EAM (force field) run on TiMo (Cmmm), +3% uniaxial strain along [001], other dimensions held (remark: doubtful: it relaxed to a cell whose proportions differ from the given one's by over 8%) finished: lowest ω_opt(Γ) (< 0 if imaginary) = 98.78 cm^-1